Simulation summary

1. Al4 Pt1 [#139], on the lattice of CoAl4: GGA-PBEsol computed VBM–CBM gap 0.00 eV
2. Au1 Cu4 Sb1 [#216]: r²SCAN D_calc 11.04 g/cm³, average nearest-neighbour interatomic distance 2.617 Å, unit cell dimension a 7.013 Å, average nearest-neighbor distance at the 16-coordinate Sb site 2.940 Å
3. Mg2Cu [P63/mmc]: r²SCAN ρ0 × λ (∥ c) 11.38 10⁻¹⁶ Ω m²
4. Al1 Y2 [#140]: TM (remark: doubtful: it includes the strain energy of another functional's geometry) heat of formation -0.25 eV per atom
5. titanium mononitride (TiN) [#189]: r²SCAN (remark: without LO-TO splitting) ω_max(Γ) 713 1/cm
6. Br1 Cl3 Cs1 Mg1 Rb1 [#107], +1% biaxial strain in the (001) plane: DD-r2SCANH computed VBM–CBM gap 7.81 eV
7. Cs2 I4 Se1 [#139], +3% biaxial strain in the (001) plane, other dimensions held: r2SCAN+D4 elastic strain energy 4.836 meV per atom, mean in-plane normal stress in the tension-positive convention 0.463 GPa
8. I2 O2 Sr2 Zn1 [#12]: MACE-MPA-0 (machine-learned potential) heat of formation -2.11 eV per atom
9. Zr5TiSn2 [I4/mmm]: GGA-PBEsol volume per atom 20.8 Å³ per atom
10. Sn2Pb2S2TeSe [Pm], -1.2% uniaxial strain along [100]: r2SCAN+rVV10 volume per atom 28.4 Å³ per atom
11. H6 Lu1 Rb1 Ru1 [#216]: vdW-DF2 computed min. direct gap 2.228 eV
12. vacancy-ordered double perovskite cesium hexachlorogermanate [#225]: HSE06 computed VBM–CBM gap 3.79 eV
13. Cu2 Fe1 Ni1 [#119]: r2SCAN+SOC computed VBM–CBM gap 0.00 eV
14. Nb1 O6 Sc1 Sr2 [#225]: r2SCAN+D3(BJ)-ATM (remark: without LO-TO splitting) ω_max(Γ) 868 1/cm
15. O6 Pb1 Te1 Ti1 [#149]: SevenNet-0 (machine-learned potential) arithmetic mean of the Voigt and Reuss shear moduli 35.81 GPa, modulus of elasticity (Hill average) 94.14 GPa, elastic stiffness constant C11 179.3 GPa, elastic stiffness constant C12 89.62 GPa, elastic stiffness constant C13 49.56 GPa, elastic stiffness constant C33 90.46 GPa
16. Au3 Ca1 Y2 [#123]: rSCAN average DOS within approximately ±0.2 eV of the Fermi level 0.644 states/eV per atom
17. Ag2 Au1 Se4 Ti1 Tl1 [#111]: HSE12 compression modulus 34 GPa
18. Ca3NSb [P63/mmc]: LDA lowest Γ-point phonon frequency excluding acoustic modes (imaginary reported as negative) 63.29 1/cm
19. Ga2AlB2Sb5 [Cm]: r²SCAN computed VBM–CBM gap 0.34 eV
20. Hf2 Se1 Te5 Zr1 [#156], at 2 GPa: r2SCAN+D3(BJ) average DOS within approximately ±0.2 eV of the Fermi level 0.206 states/eV per atom
21. H2 In2 O2 S1 Se1 [#6]: HLE16 electron band mass 0.35 m₀
22. Rb2SiSe3 [P-1]: r²SCAN hole conductivity effective mass (directional harmonic mean) 1.743 m₀, maximum phonon frequency at Γ (simulation cell) 468.5 1/cm
23. Ge1 O4 Ti1 [#119], -1.2% biaxial strain in the (110) plane: GGA-PBEsol (remark: without LO-TO splitting) ω_max(Γ) 751 1/cm
24. Au2 Na1 P1 Se4 [#23], at 1.5 GPa: evGW0@r2SCAN computed min. direct gap 2.139 eV
25. cadmium metaniobate (CdNb2O6) [#12]: WC (remark: doubtful: it includes the strain energy of another functional's geometry) heat of formation -2.41 eV per atom
26. C4 Si3 Ti1 [#156], at 7.5 GPa: GGA-PBEsol lowest Γ-point phonon frequency excluding acoustic modes (imaginary reported as negative) 98.70 1/cm, orientation-averaged phonon thermal conductivity at room temperature 130.9 W m-1 K-1, phonon thermal conductivity perpendicular to the c-axis at room temperature 172.7 W m-1 K-1, lattice thermal conductivity κL along c at room temperature 47.21 W m-1 K-1, average κL at room temperature (isotopically pure) 148.7 W m-1 K-1
27. Pb1 S2 Se3 Sn4 [#44], at 3 GPa: r²SCAN (remark: without LO-TO splitting) ω_max(Γ) 204 1/cm
28. Ba1 Pt3 [#166]: GGA-PBEsol heat of formation -0.57 eV per atom
29. Ag2 As2 Ba1 Ca1 [#164], -2% biaxial strain in the (11-20) plane: BEEF-vdW lowest Γ-point phonon frequency excluding acoustic modes (imaginary reported as negative) 31.63 1/cm
30. Au1 Ba1 Si1 Zn2 [#107]: r²SCAN (remark: without LO-TO splitting) ω_max(Γ) 252 1/cm
31. La1 Rh1 Sc1 Si2 [#119]: HSE12s+SOC average DOS within approximately ±0.2 eV of the Fermi level 0.389 states/eV per atom
32. Mg2Ni [I4/mcm]: HSE06 (remark: doubtful) average DOS within approximately ±0.2 eV of the Fermi level 0.221 states/eV per atom